First-principles data

HSE06 gives K$_3$S$_3$Sn in No. 148 a theoretical direct gap E$_g$^dir of 3.12 eV. r2SCAN+rVV10 gives FeGaS$_4$Tl$_2$ in No. 5 a crystallographic density D$_x$ of 5.81 g cm⁻³, a ΔE vs. competing phases of 73 meV per atom and a cohesive energy per atom of 3.71 eV atom⁻¹. PBEsol predicts that Heusler MnRu$_2$Sb has a mean linear thermal expansion coefficient at 300 K (full QHA, PBEsol) of 8.6 ppm/°C and a degree of compensation of positive thermal expansion by NTE modes at T = 300 K, calculated with PBEsol of 0.0 %. LDA gives CeLi$_4$Sn$_2$ in No. 166 a cell volume per atom of 20.4 Å³ per atom. r2SCAN+rVV10 gives Br$_3$InMg in No. 63 a crystallographic density D$_x$ of 4.48 g cm⁻³, a ΔE vs. competing phases of 15 meV per atom and a cohesive energy per atom of 3.09 eV atom⁻¹. isotropic Eliashberg theory in PBEsol, with spin-orbit coupling gives InPb$_3$ in No. 221 an isotropic Eliashberg T$_c$ with SOC of 7.7 K. the Wannier-Mott model (on r2SCAN's masses and permittivity) gives defect chalcopyrite Ga$_2$HgTe$_4$ an effective Bohr radius of the Mott-Wannier exciton of 68.2 angstrom and a Wannier–Mott exciton Rydberg energy Ry* of 0.011 eV. PBEsol gives B$_2$Ir$_3$Th in No. 191 a crystallographic density D$_x$ of 16.79 g cm⁻³ and a DOS at E$_F$ of 0.37 per eV per atom. r²SCAN gives CdGeP$_2$ in No. 33 a crystallographic density D$_x$ of 4.56 g cm⁻³, a ΔE vs. competing phases of -15 meV per atom and a cohesive energy per atom of 3.10 eV atom⁻¹. As measured, CdGeP2 (chalcopyrite, I-42d) has a density of 4.48 g/cm³. r²SCAN predicts that AlInO$_3$ in No. 194 has an E$_f$ of -2.55 eV atom⁻¹. r2SCAN+rVV10 gives Br$_3$HS$_3$Zr$_2$ in No. 8 an E$_f$ of -1.39 eV atom⁻¹. r2SCAN+rVV10 predicts that GeHg in No. 166 has an E$_f$ of 0.19 eV atom⁻¹. r²SCAN predicts that InTl$_2$ in No. 139 has an α²F-weighted log-average phonon energy from r2SCAN of 3.5 meV, an intrinsic London penetration depth calculated with r²SCAN of 42 nm, a r2SCAN superconducting coherence length in the clean limit of 162 nm, a relative spread of the superconducting gap Δ$_k$ across the Fermi surface in r2SCAN of 40 % and an electron–phonon coupling constant times mean square phonon energy in r2SCAN of 32 meV². r2SCAN+rVV10 predicts that As$_4$Ge$_3$ in No. 215 has a crystallographic density D$_x$ of 5.35 g cm⁻³ and a cohesive energy per atom of 3.50 eV atom⁻¹. PBEsol gives Ni2SiP in Pmn21 a crystallographic density D$_x$ of 6.20 g cm⁻³ and a DOS at E$_F$ of 0.46 per eV per atom. r²SCAN predicts that LaPtRuSi$_2$ in No. 119 has a crystallographic density D$_x$ of 9.14 g cm⁻³ and a DOS at E$_F$ of 0.402 per eV per atom. optB86b-vdW gives 2H-S$_2$Ta a net magnetic moment μ of 0.00 μB per atom. r2SCAN, of the electrons alone, at long wavelengths gives ordered TlI$_{1.5}$Br$_{0.5}$ in No. 107 a refractive index of 2.384 and a Δn of 0.867. PBEsol predicts that CuGa$_3$Ru$_4$ in No. 229 has a square-wire resistivity ρ (w = 8 nm, T = 300 K) of 20.4 μΩ·cm. AMSET (r2SCAN's bands fitted to HSE06's, with spin-orbit coupling) predicts that Ba2Mg2GeN4 in Ibam (temperature: 300, bands: hse06, carriers: electrons, doping: 19) has an electron mobility at 300 K (AMSET) of 15 cm² V⁻¹ s⁻¹, an AMSET electron mobility along the second-best axis at 300 K of 18 cm² V⁻¹ s⁻¹, a fraction of electron scattering due to polar phonons in the pure crystal at 300 K of 99 %, an intrinsic electron–polar-phonon scattering rate at 300 K of 160.9 per ps, an AMSET-calculated mobility at 300 K for an electron concentration of 10¹⁹ cm⁻³ of 27 cm² V⁻¹ s⁻¹ and an AMSET n-type conductivity at 300 K for n = 10¹⁹ cm⁻³ of 43 S/cm. rev-vdW-DF2 gives anti-Ruddlesden-Popper I$_2$Na$_4$O an E$_f$ of -1.34 eV atom⁻¹. r²SCAN predicts that kesterite Ag$_2$GeS$_4$Zn (remark: without LO-TO splitting) has a highest optical phonon frequency at Γ of 373 1/cm. r2SCAN+U gives CdMn2O3 in Imm2 an E$_f$ of -1.71 eV atom⁻¹. r2SCAN+rVV10 predicts that HfS$_2$ in No. 29 has a cell volume per atom of 19.6 Å³ per atom. r2SCAN+rVV10 gives ordered CrSeBr$_{0.5}$Cl$_{0.5}$ in No. 25 a hole effective mass in the heaviest direction of 12.24 m_0, a VB1–VB2 splitting at the VBM of 0.23 eV, a minimum interband spacing to the next-higher band over near-edge electron states of 0.01 eV and a minimum VB1–VB2 splitting over states near the VBM of 0.15 eV. r²SCAN predicts that TiWSi in I4mm has a theoretical electronic band gap of 0.00 eV. r²SCAN predicts that Sr3Rh(CN)3 in P63/m has a theoretical direct gap E$_g$^dir of 1.40 eV. r²SCAN gives LiZnNb3O9 in Cc a ΔE vs. competing phases of 35 meV per atom. PBE gives ThSbTe in P4/nmm (wavelength: 633, thickness: 10) a C* value in CIELAB colour space of 5, an α$_{sol}$ (flat surface) of 52 %, a luminous transmittance T$_{lum}$ at a film thickness of 10 nm of 30 % and a spectral width of the hyperbolic region of 0.74 eV. r²SCAN gives LiGeBr3 in R3c an e$_{33}$,max of 0.61 C/m2, a maximum longitudinal piezoelectric strain coefficient of 42.1 pC/N, a highest longitudinal piezoelectric g constant of 430.3 mV m/N, a maximum shear piezoelectric coefficient of 71.5 pC/N, a piezoelectric d coefficient for hydrostatic loading of 45.0 pC/N and a maximum thickness-mode coupling k_t² for longitudinal bulk acoustic waves of 24.0 %. r²SCAN predicts that BeF$_5$Na$_3$ in No. 129 has an E$_f$ of -3.18 eV atom⁻¹. phonons alone in PBEsol, at 300 K, with spin-orbit coupling predicts that Al$_3$Ir$_4$Mg in No. 229 has a phonon-limited electrical resistivity at 300 K including spin-orbit coupling of 2.05 μΩ·cm and a conduction-electron mean free path at 300 K with spin-orbit effects included of 87.1 nm.